crystal; case; theory; remark; adsorption energy relative to the isolated gas-phase atom (positive = exothermic) [eV]
single Ag adatom on β-Si3N4(10-10) with 4.5 NH2 and 4.5 NH per nm²; unreacted with the surface; r2SCAN+rVV10; this method missed its lab check; 0.72
a single W adatom on bare Ge(100), with buckled dimers (p(2×2)); including any reaction with the surface; rev-vdW-DF2; "the same calculation in r2SCAN+rVV10 missed its lab check; may include a change of the surface itself; an atom lies within the surface; it reacts with the surface, and a lower structure may well be missing"; 7.03
a single Mn adatom on 4H-SiC(0001), with one H on each top Si atom; including any reaction with the surface; DFT (PBEsol); "the same calculation in r2SCAN+rVV10 missed its lab check; it reacts with the surface, and a lower structure may well be missing"; 1.56
a single Ni adatom on Ir(111); unreacted with the surface; r2SCAN+rVV10; this method missed its lab check; 4.06
single Zn adatom on monolayer MoS2; unreacted with the surface; DFT (PBEsol); the same calculation in r2SCAN+rVV10 missed its lab check; 0.16
isolated In adatom on a 1T-HfS2 monolayer; unreacted with the surface; HSE06+D3(BJ)//r2SCAN+rVV10; "the same calculation in r2SCAN+rVV10 missed its lab check; the program warned about an electronic state"; 2.28
Ir/Si(100)-p(2×2) (single adatom, clean surface with buckled dimers); including any reaction with the surface; DFT (PBEsol); "the same calculation in r2SCAN+rVV10 missed its lab check; another search's cluster is lower in this method; it reacts with the surface, and a lower structure may well be missing"; 8.05